Within MS2, ScNi4Cu (F-43m) is found to have an electronic density of states near the Fermi level (within about 0.4 eV) of 0.830 states/eV per atom.
A (0001) slab of Ta2Nb5 (approximately 13 Å thick, {111} in cubic notation, with vanadium replacing the outermost tantalum) was studied in DFT (PBEsol), where its nearest-neighbor distance averaged over all atoms equals 2.646 angstrom, its vertical height h between the lowest and highest atoms equals 11.23 angstrom and its minimum distance d_min from a substitution site to any atom in the rest of the slab equals 2.342 angstrom.
Within GW (G0W0@PBEsol), the neutral selenium vacancy (site 1 of 3) in monoclinic Hf2Sn2S5Se3 (Pm) (24 atoms per supercell) is found to have a calculated widest gap in the density of states around E_F of 1.241 eV and a calculated ε(lowest unoccupied) − ε(highest occupied) of 1.241 eV.
Within HSE06 hybrid DFT, the (0 0 1) face of monoclinic SrPO3F (P2_1/c) (10.3 Å slab) is found to have a γ_surf of 0.28 J m-2.
Zinc at the titanium position in geikielite (MgTiO3) (R-3) (1-in-8 replacement) was studied in r2SCAN meta-GGA, where its a equals 5.056 angstrom, its c lattice constant equals 13.89 angstrom, its ⟨d_NN⟩ (dopant site, 6-fold coordination) equals 2.036 angstrom and its change in cell volume per atom equals 0.271 %.
Within SevenNet-l3i5 (machine-learned potential), the (0 0 1) face of orthorhombic YbBr2 (Pnnm) (10.6 Å slab) (remark: doubtful) is found to have a γ_surf of 0.39 J m-2.
Co substituting for Si in NiSi2 (Fm-3m) (1 in 32) was studied in DFT (PBEsol), where its electronic density of states near the Fermi level (within about 0.4 eV) equals 0.291 states/eV per atom.
Within r2SCAN meta-GGA, RuPdNi2B2 (Fmm2) is found to have a calculated E_g of 0.00 eV.
rhombohedral MgZn3Se3Te (R3m) was studied in HSE06 hybrid DFT, where its formation energy from the elements equals -0.92 eV atom⁻¹.
The (0 1 0) face of orthorhombic Sr2PdAuIn4 (Amm2) (9.1 Å slab) was studied in DFT (PBEsol), where its γ_surf equals 0.91 J m-2.
The neutral niobium vacancy (site 2 of 4) in orthorhombic Nb4VC2N3 (Amm2) (relative to the pure elements, supercell of 50 atoms) was studied in SevenNet-l3i5 (machine-learned potential), where its ΔE_f equals 2.67 eV.
The neutral aluminum vacancy (site 2 of 2) in orthorhombic In3Al3B2N8 (Cmm2) (32 atoms per supercell) was studied in DFT-LDA, where its total magnetic moment per cell equals 0.970 Bohr magnetons and its max. atomic spin moment m_s equals 0.333 Bohr magnetons.
Within DFT-LDA, monoclinic Sr2SnS3 (C2/c) is found to have a formation energy from the elements of -1.70 eV atom⁻¹.
Within SOGGA11, Al substituting for Ni (site 2 of 5) in Mn2CoPtNi8 (P2/m) (12.5% Al) is found to have an electronic density of states near the Fermi level (within about 0.4 eV) of 1.335 states/eV per atom, a spin polarization near E_F of -1.40 %, a total magnetic moment per cell of 9.918 Bohr magnetons and a max. atomic spin moment m_s of 2.950 Bohr magnetons.
A (11-20) film of KCuCl2 (about 10 Å thick (on the ordered crystal's own axes), with Rb for the outermost K) was studied in HSE06 hybrid DFT, where its calculated smallest direct gap equals 4.770 eV.
monoclinic Ga2Al3BAs6 (Cm) was studied in r2SCAN meta-GGA, where its a equals 20.31 angstrom, its lattice parameter b equals 3.905 angstrom and its c lattice constant equals 6.800 angstrom.